Simulation summary

Q: What does LDA give for C28H14O6 (space group P2_1/c) (at 2 GPa)?
A: The directional harmonic mean hole mass ⟨1/m_h*⟩⁻¹ is 2.091 m_0.

Task: estimate the WC result for pyrite-type PtN2 (+1.6% biaxial strain in the (001) plane, other dimensions held) (remark: doubtful).
Answer: directional harmonic mean hole mass ⟨1/m_h*⟩⁻¹ 0.239 m_0

Q: What does r2SCAN+SOC give for YbKBr3 (space group Pm-3m) (+1.5% biaxial strain in the (111) plane, other dimensions held) (remark: 4f levels left out)?
A: The directional harmonic mean hole mass ⟨1/m_h*⟩⁻¹ is 1.452 m_0.

Task: estimate the M06-SX result for RbAsS3 (space group Immm) (remark: doubtful).
Answer: directional harmonic mean hole mass ⟨1/m_h*⟩⁻¹ 1.141 m_0

Task: estimate the HSE06+D3 result for C4H12Br4FeAs (space group F-43m) (+4.5% shear strain between [001] and [110]) (remark: doubtful).
Answer: directional harmonic mean hole mass ⟨1/m_h*⟩⁻¹ 1.264 m_0

Task: estimate the GGA-PBEsol result for Ga2MgSe2S2 (space group C2) (on the lattice of MgAl2Se2S2) (remark: doubtful).
Answer: directional harmonic mean hole mass ⟨1/m_h*⟩⁻¹ 0.476 m_0

Q: What does r²SCAN give for CuCN (space group P6mm) (+2.4% biaxial strain in the (11-20) plane, other dimensions held)?
A: The directional harmonic mean hole mass ⟨1/m_h*⟩⁻¹ is 2.301 m_0 and the avg. in-plane stress (+ = tension) is 6.847 GPa.

Q: What does HSE give for PdBaO3 (space group P6_3mc) (on the lattice of CaPdO3) (remark: doubtful)?
A: The directional harmonic mean hole mass ⟨1/m_h*⟩⁻¹ is 1.819 m_0.

Q: What does LDA give for GaAl5P4Sb2 (space group Cm)?
A: The directional harmonic mean hole mass ⟨1/m_h*⟩⁻¹ is 0.273 m_0.

Q: What does GLLB-SC give for Ne (space group Im-3m) (remark: doubtful)?
A: The directional harmonic mean hole mass ⟨1/m_h*⟩⁻¹ is 7.968 m_0.

Task: estimate the rVV10 result for C10H6S2 (space group P-1) (at 0.5 GPa) (remark: doubtful).
Answer: directional harmonic mean hole mass ⟨1/m_h*⟩⁻¹ 2.781 m_0

Q: What does r2SCAN+rVV10 give for PbSiO3 (space group Pmmn) (on the lattice of PbCO3)?
A: The directional harmonic mean hole mass ⟨1/m_h*⟩⁻¹ is 1.078 m_0 and the median energy of optical excitations is 7.901 eV.

Q: What does GGA-PBEsol give for GeSnO4 (space group C2) (remark: doubtful)?
A: The directional harmonic mean hole mass ⟨1/m_h*⟩⁻¹ is 4.735 m_0.

Task: estimate the r²SCAN result for In2Sc2YN5 (space group R3m) (+0.75% uniaxial strain along [0001]).
Answer: directional harmonic mean hole mass ⟨1/m_h*⟩⁻¹ 0.433 m_0, strain energy 0.645 meV/atom and σ_uniaxial (tensile > 0) 2.463 GPa

Q: What does r2SCAN+SOC give for CdS (space group R3m) (at 4.5 GPa)?
A: The directional harmonic mean hole mass ⟨1/m_h*⟩⁻¹ is 0.418 m_0.
As measured, CdS (wurtzite, P63mc) at ambient pressure has a hole mass of 0.8 m_e.

Task: estimate the GLLB-SC result for scheelite-type SrMoO4 (space group I41/a) (at 12 GPa) (remark: doubtful).
Answer: directional harmonic mean hole mass ⟨1/m_h*⟩⁻¹ 3.039 m_0

Q: What does r²SCAN give for Ag2CaGeS3Se (space group P2_1) (on the lattice of SrAg2GeS3Se)?
A: The directional harmonic mean hole mass ⟨1/m_h*⟩⁻¹ is 0.429 m_0.

Q: What does GGA-PBEsol give for BeAs2 (space group C2/c) (+1.6% biaxial strain in the (001) plane) (remark: doubtful: the gap is so narrow that the bands may be inverted)?
A: The directional harmonic mean hole mass ⟨1/m_h*⟩⁻¹ is 0.133 m_0.

Q: What does GGA-PBEsol give for ZnPbIn2Cl6 (space group R-3)?
A: The directional harmonic mean hole mass ⟨1/m_h*⟩⁻¹ is 1.797 m_0.

Task: estimate the SG4 result for Zn3LiKO4 (space group Cm) (+1.5% biaxial strain in the (001) plane).
Answer: directional harmonic mean hole mass ⟨1/m_h*⟩⁻¹ 0.937 m_0

Task: estimate the r²SCAN result for AlKSiO4 (space group I-4) (-1.5% biaxial strain in the (001) plane).
Answer: directional harmonic mean hole mass ⟨1/m_h*⟩⁻¹ 2.532 m_0, median energy of optical excitations 13.86 eV, strain energy 2.578 meV/atom and avg. in-plane stress (+ = tension) -1.606 GPa

Q: What does mBJ give for Zn5SeTe4 (space group Cm) (+1% uniaxial strain along [001])?
A: The directional harmonic mean hole mass ⟨1/m_h*⟩⁻¹ is 0.343 m_0.

Q: What does GLLB-SC give for Rb4Te3Se (space group Pm) (-1.5% biaxial strain in the (001) plane)?
A: The directional harmonic mean hole mass ⟨1/m_h*⟩⁻¹ is 0.788 m_0.

Task: estimate the LDA result for GaBN2 (space group P-6m2) (remark: doubtful).
Answer: directional harmonic mean hole mass ⟨1/m_h*⟩⁻¹ 0.523 m_0